Computed values

Within r2SCAN+D3(BJ), the neutral point defect S(Te) in Hf₂SSe₂Te (space group P3m1, No. 156) (supercell size: 24 atoms, reference: pure elements) is found to have a formation energy E_f of -1.3 eV.

A neutral N vacancy (site 4 of 4) in Hf8N5 (space group P-4m2) (26-atom cell, N-rich) was studied in PET-MAD-S 1.6 (machine-learned potential), where its formation energy E_f equals 3.8 eV.

The (001) face of scandium tantalum niobium oxide Sc₂TaNbO₈ (space group Immm, No. 71) (6.8 Å thick layer) was studied in RPBE (remark: doubtful: it includes the strain energy of another functional's geometry), where its specific surface energy equals 0.1 J m-2.

The point defect C(N) (site 3 of 4) in alpha-Ge₃N₄ (1 out of 16) was studied in AM05 (remark: doubtful), where its total spin moment per cell equals 0.499 μB and its maximum local spin moment equals 0.188 μB.